Calculated properties

Crystal; Case; Functional; Remark; Result
SiHCl3* → SiCl3* + H* on the Si-terminated CoSi2(111) surface with 0.7 iPr-DAD/nm² preadsorbed; 1.49 nm² cell, iPr-dad: 1,4-diisopropyl-1,4-diazabutadiene; RPBE//rev-vdW-DF2; "DFT didn't follow the whole path; the reactant is unbound in this method, so this means little"; activation barrier from the adsorbed reactant 0.78 eV
decomposition of surface-bound CH3CH2OH to surface-bound CH3CHOH and H on Ru(0001) with 2.9 coadsorbed PF3 per nm²; 1.02 nm² cell; rev-vdW-DF2; this method missed its lab check on clean surfaces' barriers; "activation barrier from the adsorbed reactant 0.69 eV; reverse activation barrier from the separately adsorbed products 0.79 eV; energy of the transition state less that on the clean surface, both relative to the gas -0.12 eV"
surface reaction AlH(CH3)2I* → Al(CH3)2I* + H* over η2-CuAl(001) (Al/Cu termination, b < c < a setting); -; RPBE//rev-vdW-DF2; the barrier may be too low, as DFT didn't follow the whole path; activation barrier from the adsorbed reactant 0.96 eV
reaction Rh(EtCp)(chd)* → Rh(chd)* + (EtCp)* on Rh(111) precovered with 10.2 H per nm²; 1.57 nm² cell, chd: 1,3-cyclohexadiene; optB88-vdW//rev-vdW-DF2; "the same calculation in rev-vdW-DF2 missed its lab check on clean surfaces' barriers; DFT didn't follow the whole path; the saddle is mainly another motion than the bond's breaking"; activation barrier from the adsorbed reactant 0.59 eV
reaction Ir(CH2CHCHCH2)(Cp)* → Ir(Cp)* + CH2CHCHCH2* on Ir(100); -; rev-vdW-DF2; "this method missed its lab check; the path may rise further; only an estimate, as no saddle converged"; "activation barrier from the adsorbed reactant 1.67 eV; energy of the transition state relative to the gas-phase reactant 0.18 eV"
the reaction H2O* → OH* + H* on Mo(110) precovered with 1.8 CH2CHCHCH2 per nm²; 1.12 nm² cell; optB88-vdW//rev-vdW-DF2; "the same calculation in rev-vdW-DF2 missed its lab check on clean surfaces' barriers; the layer has a lower arrangement that the search missed"; "activation barrier from the adsorbed reactant 0.36 eV; reverse activation barrier from the separately adsorbed products 1.87 eV; energy of the transition state less that on the clean surface, both relative to the gas 0.04 eV"